First-principles data

We ran r2SCAN meta-GGA on an O atom (bonded to 2 In and 1 Ga; to 3 In and 1 Ga without the defect; 3.82 Å from the defect) at interstitial H (charge -1; as H on metal; nearest metals Ga at 1.8 Å, In at 2.0 Å, In at 2.7 Å, Ga at 3.2 Å and In at 3.4 Å) in indium gallium oxide (amorphous, 1 In per 2 Ga) (remark: not checked against measurements; a learned potential made the glass; usually not the lowest form at this charge; without the cell's charged background, about 0.2 eV higher per unit of positive charge; with the core hole its sign may differ) and found that its initial-state O 1s binding-energy shift (relative to its element's mean in the defect-free film) is -0.42 eV and its initial-state O 1s binding-energy shift (relative to the same atom without the defect) is -0.11 eV.
When an O atom (bonded to 1 Ga and 3 Zn; 2.79 Å from the defect) at an O vacancy holding one H (charge -1; as H on metal; the missing O was bonded to 1 In, 1 Ga and 2 Zn; nearest metals Zn at 1.9 Å, Zn at 2.0 Å, Ga at 2.0 Å, In at 2.2 Å and Zn at 2.8 Å) in a-In–Ga–Zn–O with cation ratio In:Ga:Zn = 1:3:6 is calculated with r2SCAN meta-GGA (remark: not checked against measurements; a learned potential made the glass; it may ionize in a larger cell; metals trap two of the electrons, and in HSE06 such forms are almost never as stable as charge +1; without the cell's charged background, about 0.2 eV higher per unit of positive charge; with the core hole its sign may differ), the initial-state O 1s binding-energy shift (relative to its element's mean in the defect-free film) is -0.19 eV and the initial-state O 1s binding-energy shift (relative to the same atom without the defect) is 0.03 eV.
When an O atom (bonded to 1 In, 2 Ga and 1 Zn; 3.21 Å from the defect) at interstitial H (charge -1; as a hydroxyl; nearest metals Ga at 2.4 Å, Zn at 2.4 Å, In at 2.7 Å, Ga at 3.0 Å and Ga at 3.0 Å) in amorphous In-Ga-Zn oxide (In:Ga:Zn = 1:3:2) is calculated with r2SCAN meta-GGA (remark: not checked against measurements; a learned potential made the glass; metals trap two of the electrons, and in HSE06 such forms are almost never as stable as charge +1; without the cell's charged background, about 0.2 eV higher per unit of positive charge; with the core hole its sign may differ), the initial-state O 1s binding-energy shift (relative to its element's mean in the defect-free film) is 0.64 eV and the initial-state O 1s binding-energy shift (relative to the same atom without the defect) is -0.10 eV.
We ran r2SCAN meta-GGA on an O atom (bonded to 2 In, 1 Ga and 1 Zn; 2.70 Å from the defect) at an O vacancy with one H 2.4 Å away (charge -1; as H on metal; the missing O was bonded to 2 Ga and 1 Zn; the metals nearest to the vacant site are Zn at 1.4 Å, Ga at 1.4 Å, Ga at 2.0 Å, Zn at 3.4 Å and Zn at 3.7 Å) in InGaZnO4 quenched into the amorphous state at 3 K ps⁻¹ (remark: not checked against measurements; a learned potential made the glass; it may ionize in a larger cell; metals trap two of the electrons, and in HSE06 such forms are almost never as stable as charge +1; without the cell's charged background, about 0.2 eV higher per unit of positive charge; with the core hole its sign may differ) and found that its initial-state O 1s binding-energy shift (relative to its element's mean in the defect-free film) is 0.01 eV and its initial-state O 1s binding-energy shift (relative to the same atom without the defect) is -0.41 eV.
When an O atom (bonded to 3 Ga; to 2 Ga and 1 Zn without the defect; 3.79 Å from the defect) at an O vacancy holding two H (charge 0; as two H on metals; the missing O was bonded to 1 In and 2 Ga; nearest metals In at 1.9 Å, Ga at 2.0 Å, Ga at 2.5 Å, Ga at 3.2 Å and Ga at 3.6 Å) in a-In–Ga–Zn–O with cation ratio In:Ga:Zn = 2:3:1 is calculated with r2SCAN meta-GGA (remark: not checked against measurements; a learned potential made the glass; includes a lasting rearrangement of the glass; with the core hole its sign may differ), the initial-state O 1s binding-energy shift (relative to its element's mean in the defect-free film) is -0.10 eV and the initial-state O 1s binding-energy shift (relative to the same atom without the defect) is 0.46 eV.
We ran r2SCAN meta-GGA on an O atom (bonded to 2 Ga and 1 Zn; 2.86 Å from the defect) at interstitial H (charge -1; as a hydroxyl; nearest metals Ga at 2.3 Å, Ga at 2.4 Å, Ga at 2.4 Å, Zn at 2.7 Å and Ga at 3.1 Å) in gallium zinc oxide (amorphous, 5 Ga per 1 Zn) (remark: not checked against measurements; a learned potential made the glass; metals trap two of the electrons; includes a lasting rearrangement of the glass; without the cell's charged background, about 0.2 eV higher per unit of positive charge; with the core hole its sign may differ) and found that its initial-state O 1s binding-energy shift (relative to its element's mean in the defect-free film) is 0.05 eV and its initial-state O 1s binding-energy shift (relative to the same atom without the defect) is 0.08 eV.
When an O atom (bonded to 1 In and 3 Zn; 2.62 Å from the defect) at an O vacancy with one H 2.1 Å away (charge -1; as H on metal; the missing O was bonded to 2 Ga and 1 Zn; the metals nearest to the vacant site are Ga at 1.4 Å, Ga at 1.4 Å, Zn at 2.1 Å, In at 3.1 Å and Zn at 3.1 Å) in a-In–Ga–Zn–O with cation ratio In:Ga:Zn = 1:1:2 is calculated with r2SCAN meta-GGA (remark: not checked against measurements; a learned potential made the glass; metals trap two of the electrons, and in HSE06 such forms are almost never as stable as charge +1; without the cell's charged background, about 0.2 eV higher per unit of positive charge; with the core hole its sign may differ), the initial-state O 1s binding-energy shift (relative to its element's mean in the defect-free film) is -0.64 eV and the initial-state O 1s binding-energy shift (relative to the same atom without the defect) is -0.29 eV.
When an O atom (of a hydroxyl; neighbours Zn at 2.16 Å (which has 4 O), Zn at 2.19 Å (4 O), Zn at 2.19 Å (4 O); H at 0.974 Å; 0.97 Å from the defect) at interstitial H (charge -1; as a hydroxyl; nearest metals Zn at 2.3 Å, Zn at 2.5 Å, Zn at 2.8 Å, Zn at 3.0 Å and Zn at 3.4 Å) in amorphous Ga-Zn oxide (Ga:Zn = 1:5) is calculated with r2SCAN meta-GGA (remark: not checked against measurements; a learned potential made the glass; metals trap two of the electrons, and in HSE06 such forms are almost never as stable as charge +1; includes a lasting rearrangement of the glass; without the cell's charged background, about 0.2 eV higher per unit of positive charge; with the core hole its sign may differ), the initial-state O 1s binding-energy shift (relative to its element's mean in the defect-free film) is 0.47 eV and the initial-state O 1s binding-energy shift (relative to the same atom without the defect) is 0.93 eV.